First-principles data

PET-MAD-S 1.6 (machine-learned potential) predicts that Bi replacing Te (Bi_Te) (site 2 of 3) in Hg2 Se3 Te3 Zn4 (space group No. 156) (1-in-9 replacement) has a substitution energy E_sub of 1.7 eV. DFT (PBE) gives In substituting for Cd in wurtzite CdS (space group P63mc) (1 in 18) a substitution energy E_sub of 0.8 eV. DFT (PBEsol) predicts that Zn substituting for Al in MoSi2-type FeAl2 (space group I4/mmm) (1 in 18) has a substitution energy E_sub of 0.9 eV. PW91 predicts that Mg replacing Al (Mg_Al) in zinc-blende AlP (space group No. 216) (1-in-16 replacement) (remark: doubtful: it includes the strain energy of another functional's geometry) has a substitution energy E_sub of 1.3 eV. DFT (PBEsol) gives Au replacing Pt (Au_Pt) in Ga3 Pt2 (space group No. 164) (1-in-12 replacement) (remark: doubtful) a substitution energy E_sub of 1.1 eV. PBE+D4 gives S replacing P (S_P) (next to 4 Ga) in As1 Ga2 In1 P2 (space group No. 156) (1-in-8 replacement) a substitution energy E_sub of 0.1 eV. SevenNet-l3i5 (machine-learned potential) predicts that Fe replacing Be (Fe_Be) in Be1 Co1 (space group No. 221) (1-in-16 replacement) has a substitution energy E_sub of 1.2 eV. PET-MAD-S 1.6 (machine-learned potential) gives Al replacing Sc (Al_Sc) in In1 N2 Sc1 (space group No. 166) (1-in-7 replacement) a substitution energy E_sub of 2.4 eV. PET-OMat-S (machine-learned potential) gives Sn replacing Ga (Sn_Ga) in Ga1 In2 Sb3 (space group No. 156) (1-in-4 replacement) a substitution energy E_sub of 0.3 eV. PET-OMat-S+D3(BJ) (machine-learned potential) predicts that Nb substituting for Hf in HfTiO4 (space group I-4m2) (1 in 5) has a substitution energy E_sub of 3.3 eV. DFT (PBE) predicts that Cs replacing K (Cs_K) in Al1 F4 K1 (space group No. 119) (1-in-8 replacement) has a substitution energy E_sub of 0.0 eV. DFT-LDA gives In replacing Ge (In_Ge) in Ge1 O6 Si2 (space group No. 5) (1-in-4 replacement) a substitution energy E_sub of 3.7 eV. DFT (PBEsol) predicts that Ta replacing Mo (Ta_Mo) in B2 Mn1 Mo1 O6 (space group No. 148) (1-in-4 replacement) has a substitution energy E_sub of -3.1 eV. DFT (r2SCAN) predicts that As replacing Ge (As_Ge) in Ge3 Sn5 (space group No. 215) (1-in-12 replacement) (remark: doubtful) has a substitution energy E_sub of 0.1 eV. DFT (PBEsol) predicts that Ni replacing Si (Ni_Si) in α-SrSi2 (1-in-16 replacement) has a substitution energy E_sub of -0.3 eV. rev-vdW-DF2 gives Mo replacing W (Mo_W) (site 2 of 2) in Nb1 S8 Ta1 W2 (space group No. 25) (1-in-4 replacement) (remark: doubtful: it includes the strain energy of another functional's geometry) a substitution energy E_sub of -0.1 eV.